DD-r²SCAN predicts that the complex formed by N replacing C and H in an interstitial position in 4H-SiC (lowest-energy structure taken separately for each charge) (remark: the pair may not be bound; not checked against measurements) has a relaxation volume (charge +2, Fermi level at the valence band top) of -0.2 Å³, a relaxation volume (charge +2, Fermi level at the conduction band bottom) of 0.8 Å³, a slope of the formation energy with tensile biaxial strain in the (001) plane (charge +2, Fermi level at the valence band top) of -58 meV/%, a slope of the formation energy with tensile strain under uniaxial stress along [100] (charge +2, Fermi level at the valence band top, minimum over orientations) of -63 meV/% and a slope of the formation energy with tensile strain under uniaxial stress along [100] (charge +2, Fermi level at the valence band top, maximum over orientations) of 0 meV/%.

r²SCAN predicts that interstitial Ca in theta-Al2O3 (space group C2/m) (in the lowest form on its migration path) (remark: not checked against measurements) has a relaxation volume (charge +2, Fermi level at the valence band top) of 19.0 Å³ and a relaxation volume (charge +2, Fermi level at the conduction band bottom) of 33.4 Å³.

HSE gives Sb in an interstitial position in GaP (lowest-energy state along the hop path) (remark: a rival form or path lies close; not checked against measurements) a relaxation volume (charge -1, Fermi level at the valence band top) of 36.8 Å³ and a relaxation volume (charge -1, Fermi level at the conduction band bottom) of 40.1 Å³.

r²SCAN predicts that Ar in an interstitial position in Ti (space group P6_3/mmc, #194) (ground-state configuration, Ar adjacent to 6 Ti) (remark: rough, from a coarse k-mesh) has a relaxation volume of 20.4 Å³.